Computed values

Ba2PF (Pnma, no. 62) by DFT-r2SCAN -> formation energy per atom -2.34 eV/atom
TaLi2O3 (P-1, no. 2) by DFT-r2SCAN -> theoretical density 7.13 g/cm³, energy relative to competing phases 64 meV/atom, crystal binding energy relative to isolated atoms 5.88 eV/atom